Simulation summary

With DFT-LDA, we obtain for tetragonal Mg-Pt compound Mg$_{5}$Pt$_{3}$ (space group I4/mcm) a density of states N(E) averaged over approximately E$_{F}$ ± 0.4 eV of 0.360 states/eV per atom.